Computed values

Crystal	Symmetry	Functional	Electron density of states mass [m_e]	Effective density of conduction states at 300 K [per cm³]	Distance to the next conduction band [eV]	Hole mass [m_e]	Hole density of states mass [m_e]	Effective density of valence states at 300 K [per cm³]
HgBF4	C2/m	r2SCAN+rVV10	0.94	2.3e+19	4.40	6.8	15	1.5e+21